| Compound | Theory | Dopant-induced volume change [Å^3] | Energy remaining after the dopant is removed [eV] | Residual volume change after dopant removal (absolute value) [Å^3] |
|---|---|---|---|---|
| P for Ge in the film (site 9, with 9 Ti as neighbours) at a contact of amorphous Ti0.62(Si,Ge)0.38 on Si0.5Ge0.5, sample 1 | r2SCAN | -1.81 | 0.00072 | 0.39 |
| B_Si at the a-Ti0.50Si0.50/Si contact (plane 3, site 3, 4 Si neighbours, sample 6) | r2SCAN | -10.8 | 0.00021 | 0.15 |